Calculated properties

We ran BLYP on Hf<sub>3</sub>TiFe<sub>2</sub> (space group Amm2) and found that its magnetic moment per atom is 0.13 μB/atom. We ran r²SCAN on Ag<sub>7</sub>Pb (space group Fm-3m) and found that its calculated band gap is 0.00 eV. We ran r²SCAN-L on HfNi<sub>3</sub>Si<sub>4</sub> (space group Pm) and found that its density of states N(E) averaged over approximately E<sub>F</sub> ± 0.2 eV is 0.397 states/eV per atom. We ran WC on Ru<sub>2</sub>Si (space group P6<sub>3</sub>/mmc) (remark: doubtful: it includes the strain energy of another functional's geometry) and found that its E<sub>form</sub> is -0.17 eV atom⁻¹.